Calculated properties

Crystal & Symmetry & Case & Theory & Remark & Result \\
\hline
Mn$_{4}$Co$_{3}$ & R-3, rhombohedral & Cd-on-Mn substitution (next to 6 Co and 2 Mn), 1 in 16 & PBEsol+DMFT & - & largest lasting moment of a d shell in the paramagnet 3.338 μB; largest instantaneous moment of a d shell 3.546 μB \\
YScAuAg & F-43m, cubic & neutral O interstitial, 32-atom cell, from the pure elements & hybrid DFT (HSE06) & doubtful: it includes the strain energy of another functional's geometry & formation energy -3.62 eV \\
CaB$_{2}$C$_{2}$ & I4/mcm, tetragonal & - & PET-OMat-S (machine-learned potential) & - & volume 10.7 Å³ per atom \\
Si & Ia-3 & Zn substituting for Si, 1 in 64 & N12 & - & calculated gap between filled and empty levels 0.000 eV \\